DFT results

Within ωB97M-V//ωB97X-D3(BJ), the gas-phase dissociative electron attachment e⁻ + SbH2(NEtMe) → SbH2⁻ + NEtMe (remark: not checked against measurements) is found to have a thermochemical threshold energy at 0 K of 0.66 eV. the gas-phase dissociative electron attachment e⁻ + ScH(NHMe)2 → ScH(NHMe) + NHMe⁻ was studied in PBE0-D3(BJ)//ωB97X-D3(BJ) (remark: not checked against measurements), where its thermochemical threshold energy at 0 K equals 3.68 eV. Within CCSD(T)//ωB97X-D3(BJ), the gas-phase reaction e + BH3(PH3) → PH3⁺ + BH3 + 2e (remark: not checked against measurements) is found to have a thermochemical threshold energy at 0 K of 10.71 eV. Within B2GP-PLYP-D3(BJ)//ωB97X-D3(BJ), neutral loss of NCO on electron ionization of gaseous AlCl(NCO) (products: AlCl⁺ + NCO + 2 e⁻) (remark: not checked against measurements) is found to have a thermochemical threshold energy at 0 K of 12.43 eV. the MoOF + Cl⁺ + 2e⁻ channel in the electron ionization of gas-phase MoOFCl was studied in ωB97M-V//ωB97X-D3(BJ) (remark: not checked against measurements), where its thermochemical threshold energy at 0 K equals 17.35 eV. Within B2GP-PLYP-D3(BJ)//ωB97X-D3(BJ), dissociative electron attachment to gas-phase TaHF3 yielding F⁻ and TaHF2 (remark: not checked against measurements; a ground state's spin is unsure) is found to have a thermochemical threshold energy at 0 K of 2.67 eV. the gas-phase dissociative electron attachment e⁻ + PhNMe2 → C7H8N⁻ (SMILES C[N]c1ccccc1) + CH3 (parent molecule: N,N-dimethylaniline) was studied in r²SCAN-D4//ωB97X-D3(BJ) (remark: not checked against measurements), where its thermochemical threshold energy at 0 K equals 1.15 eV. Within CCSD(T)//ωB97X-D3(BJ), the gas-phase dissociative ionization e⁻ + SnMe(OH)3 → Sn(OH)3 + CH3⁺ + 2 e⁻ (remark: not checked against measurements) is found to have a thermochemical threshold energy at 0 K of 12.80 eV. Within PBE0-D3(BJ)//ωB97X-D3(BJ), the gas-phase dissociative ionization e⁻ + CrO2Me2 → CrO2Me⁺ (rearranged) + CH3 + 2 e⁻ (remark: not checked against measurements; the double hybrid and the other functionals disagree) is found to have a thermochemical threshold energy at 0 K of 9.86 eV. Within B2GP-PLYP-D3(BJ)//ωB97X-D3(BJ), the gas-phase dissociative ionization e⁻ + MgH(NEtMe) → MgH + NEtMe⁺ (rearranged) + 2 e⁻ (remark: not checked against measurements) is found to have a thermochemical threshold energy at 0 K of 8.16 eV. Within r²SCAN-D4//ωB97X-D3(BJ), the gas-phase reaction e + RhBr(CO)3 → CO⁺ + RhBr(CO)2 + 2e (remark: not checked against measurements) is found to have a thermochemical threshold energy at 0 K of 15.31 eV. Within PBE0-D3(BJ)//ωB97X-D3(BJ), the gas-phase dissociative ionization e⁻ + MoOClBr → MoOBr + Cl⁺ + 2 e⁻ (remark: not checked against measurements) is found to have a thermochemical threshold energy at 0 K of 17.36 eV. the gas-phase dissociative electron attachment e⁻ + (SiMeCl2)2 → CH3SiClSiCl2CH3 + Cl⁻ (parent molecule: 1,1,2,2-tetrachloro-1,2-dimethyldisilane) was studied in CCSD(T)//ωB97X-D3(BJ) (remark: not checked against measurements), where its thermochemical threshold energy at 0 K equals 1.19 eV. gas-phase I⁺ formation via e⁻ + SeI → Se + I⁺ + 2e⁻ was studied in CCSD(T)//ωB97X-D3(BJ) (remark: not checked against measurements), where its thermochemical threshold energy at 0 K equals 12.14 eV. the gas-phase EI fragmentation Ru(O)H + e⁻ → [RuH]⁺ + O + 2e⁻ was studied in ωB97M-V//ωB97X-D3(BJ) (remark: not checked against measurements; a ground state's spin is unsure), where its thermochemical threshold energy at 0 K equals 12.93 eV. the gas-phase dissociative electron attachment e⁻ + C6F14 → n-C4F9 + C2F5⁻ (parent molecule: perfluorohexane) was studied in r²SCAN-D4//ωB97X-D3(BJ) (remark: not checked against measurements), where its thermochemical threshold energy at 0 K equals 1.69 eV.